First-principles data

hydroxylated α-cristobalite SiO2(101) (single silanols, 4.9 OH/nm²), reaction O-Si(SiCl3)Cl2* + N2H4 → O-Si(SiCl3)Cl(NHNH2)* + HCl (co-reactant's ligand exchange; following O-H* + Si2Cl6 → O-Si(SiCl3)Cl2* + HCl; the grafted Si is bonded to one O of the surface; SiCl3 = trichlorosilyl), periodic cell with a 1.63 nm² cross section by rev-vdW-DF2//r2SCAN+rVV10 (remark: not checked against measurements) => energy of adsorption of the unreacted species (exothermic taken as negative) -1.01 eV, overall reaction energy ΔE (isolated reactants → isolated products) 0.00 eV, reaction energy ΔE at the best site sampled, with reactants and products at infinite separation -0.08 eV, reaction energy ΔE_r before product desorption, referenced to the separated reactants -0.37 eV, desorption energy of the gaseous byproduct 0.37 eV